DFT results

Task: estimate the HSE06+D3 result for monoclinic Bi<sub>5</sub>SbSe<sub>2</sub>Te<sub>7</sub> (Cm).
Answer: lattice constant a 22.35 Å, lattice constant b 4.297 Å, lattice constant c 11.41 Å, density 7.469 g/cm³, mean distance to the nearest neighbour 3.027 Å and β of the conventional cell 115.9 °

Q: What does HSE06 give for cubic AuSr<sub>2</sub>Sb (Fm-3m)?
A: The lattice constant a is 7.900 Å, the density is 6.654 g/cm³, the mean distance to the nearest neighbour is 3.421 Å and the shortest distance between two atoms is 3.421 Å.

Task: estimate the r2SCAN result for P<sub>S</sub> in tetragonal NbCs<sub>2</sub>SBr<sub>5</sub> (I4mm) (1 in 4).
Answer: lattice constant a 7.584 Å, lattice constant c 11.05 Å, mean distance from the doped site to its nearest neighbour 2.282 Å and change in volume per atom 0.350 %

Q: What does r2SCAN give for Cd<sub>Ga</sub> in MAX-phase GaNb<sub>2</sub>C (1 in 8)?
A: The lattice constant a is 3.143 Å, the lattice constant c is 13.68 Å, the mean distance from the doped site to its 12 nearest neighbours is 3.024 Å and the change in volume per atom is 1.201 %.